compound, system, method, remark, result
aqueous reaction HOCl + H16Si10 (SMILES [SiH2]1[SiH]2[SiH2][SiH]3[SiH2][SiH]1[SiH2][SiH]([SiH2]2)[SiH2]3) → HCl + H16OSi10 (SMILES O[SiH]1[SiH]2[SiH2][SiH]3[SiH2][SiH]([SiH2]2)[SiH2][SiH]1[SiH2]3), "1 mol dm⁻³ in pure water, undissociated forms, no explicit solvent", ωB97M-V/SMD//B3LYP-D4, checked against only a few measurements, Gibbs energy of reaction at 25 °C -316.7 kJ/mol; electronic energy of reaction -324.5 kJ/mol
transformation of SiHF(SiH3)2 plus NH2OH into SiHF(ONH2)(SiH3) plus SiH4 under aqueous conditions, "1 mol dm⁻³ in pure water, undissociated forms, no explicit solvent", LC-ωPBE-D3(BJ)/SMD//B3LYP-D4, checked against only a few measurements, Gibbs energy of reaction at 25 °C -86.1 kJ/mol
transformation of H2O2 plus Ge(GeH3)3(OGeH3) into Ge(OOH)(GeH3)3 plus GeH3(OH) under aqueous conditions, "1 mol dm⁻³ in pure water, undissociated forms, no explicit solvent", PBE0-D3(BJ)/SMD//B3LYP-D4, checked against only a few measurements, Gibbs energy of reaction at 25 °C -0.5 kJ/mol
the aqueous reaction SiF3(SiH2CH3) + HF → SiH3(CH3) + SiF4, "undissociated molecules at 1 mol/L in pure water, no explicit solvent", LC-ωPBE-D3(BJ)/SMD//B3LYP-D4, checked against only a few measurements; the continuum hydrates HF too weakly, Gibbs energy of reaction at 25 °C -114.3 kJ/mol
transformation of HF plus GeF(OH)2(GeH3) into GeH4 plus GeF2(OH)2 under aqueous conditions, "1 mol dm⁻³ in pure water, undissociated forms, no explicit solvent", PBE0-D3(BJ)/SMD//B3LYP-D4, checked against only a few measurements; the continuum hydrates HF too weakly, Gibbs energy of reaction at 25 °C -4.3 kJ/mol
the aqueous reaction H2O + C6H10O3Si2 (SMILES O[Si](O)(O[SiH3])c1ccccc1) → SiH3(OH) + C6H8O3Si (SMILES O[Si](O)(O)c1ccccc1), "undissociated molecules at 1 mol/L in pure water, no explicit solvent", ωB97M-V/C-PCM//B3LYP-D4, checked against only a few measurements, Gibbs energy of reaction at 25 °C 5.8 kJ/mol
transformation of NH2OH plus SiF2(OH)(CH2SiH3) into SiH3(CH3) plus SiF2(OH)(ONH2) under aqueous conditions, "1 mol dm⁻³ in pure water, undissociated forms, no explicit solvent", PBE0-D3(BJ)/SMD//B3LYP-D4, checked against only a few measurements, Gibbs energy of reaction at 25 °C -62.8 kJ/mol
transformation of SiH2(CH3)2 plus HF into SiHF(CH3)2 plus H2 under aqueous conditions, "1 mol dm⁻³ in pure water, undissociated forms, no explicit solvent", ωB97M-V/C-PCM//B3LYP-D4, checked against only a few measurements, Gibbs energy of reaction at 25 °C -117.6 kJ/mol
transformation of H2O2 plus Si(OH)(GeH3)2(SiH3) into H2O plus Si(OH)(GeH3)(SiH3)(OGeH3) under aqueous conditions, "1 mol dm⁻³ in pure water, undissociated forms, no explicit solvent", ωB97M-V/SMD//B3LYP-D4, checked against only a few measurements, Gibbs energy of reaction at 25 °C -444.9 kJ/mol; electronic energy of reaction -458.8 kJ/mol
aqueous reaction H2O2 + H10O7Si5 (SMILES O[Si]1(O)O[SiH2]O[SiH2]O[SiH2]O[SiH2]O1) → Si(OH)2(OOH)(OSiH2OSiH2OSiH2OSiH2OH), "1 mol dm⁻³ in pure water, undissociated forms, no explicit solvent", PBE0-D3(BJ)/SMD//B3LYP-D4, checked against only a few measurements, Gibbs energy of reaction at 25 °C 48.1 kJ/mol
transformation of NH2OH plus SiH4 into SiH3(ONH2) plus H2 under aqueous conditions, "1 mol dm⁻³ in pure water, undissociated forms, no explicit solvent", PBE0-D3(BJ)/SMD//B3LYP-D4, checked against only a few measurements, Gibbs energy of reaction at 25 °C -37.4 kJ/mol
the aqueous reaction S(O)2(OH)(OOH) + SiH3(GeH3) → H2SO4 + SiH2(OH)(GeH3), "undissociated molecules at 1 mol/L in pure water, no explicit solvent", ωB97M-V/C-PCM//B3LYP-D4, checked against only a few measurements, Gibbs energy of reaction at 25 °C -426.0 kJ/mol
formation of [Si(O)F(OSiH3)2]⁻ and SiH3(OH) from [Si(O)(OSiH3)3]⁻ and HF in aqueous solution, "1 mol dm⁻³ in pure water, undissociated forms, no explicit solvent", DLPNO-CCSD(T)/CBS//B3LYP-D4 plus ωB97M-V/SMD solvation, checked against only a few measurements; the continuum hydrates HF too weakly; continuum solvation is poor at so high a charge, Gibbs energy of reaction at 25 °C -36.3 kJ/mol
transformation of SiF3(SiH3) plus NH2OH into SiF3(ONH2) plus SiH4 under aqueous conditions, "1 mol dm⁻³ in pure water, undissociated forms, no explicit solvent", ωB97M-V/SMD//B3LYP-D4, checked against only a few measurements, Gibbs energy of reaction at 25 °C -101.6 kJ/mol; electronic energy of reaction -99.6 kJ/mol